With r²SCAN+rVV10, we obtain for the reaction 2 As (top layer) → As2(g) + a dimer vacancy (desorption of a group V dimer) at the two atoms of one dimer (bare As and bare As) on clean InAs(001)-c(4×4)β (the dimer is the middle one of its block, 1.48 nm² cell) (remark: not checked against measurements; for the first to leave a perfect terrace) a reaction energy (to the separated products) of 3.68 eV. With r²SCAN+rVV10, we obtain for the etch step H(g) → H (on its neighbour Si), with the surface's Ge-Si parted (the first reaction of H• near the Ge-Si dimer bond of (*Si)2(*SiF)GeF) on Si0.5Ge0.5(100)-(2×1) surface, each dimer atom capped by one F (Si site with initial d(Si–F) = 1.59 Å and d(Si–Ge) = 2.38, 2.39, 2.46 Å, 1.22 nm² supercell) (remark: not checked against measurements; its electronic state is in doubt; one random arrangement of the alloy) a reaction energy (from the separated reactants to the product) of -1.33 eV. With RPBE//rev-vdW-DF2, we obtain for the reaction C2H4* → CH2CH* + H* on Si-terminated NbSi2(10-12) (remark: not checked against measurements) a reaction energy (each species adsorbed separately) of -0.10 eV. With RPBE//rev-vdW-DF2, we obtain for splitting of SiH2OH* into co-products SiH2* and OH* on the (110) face of tungsten (remark: not checked against measurements) a reaction energy (each species adsorbed separately) of 0.06 eV.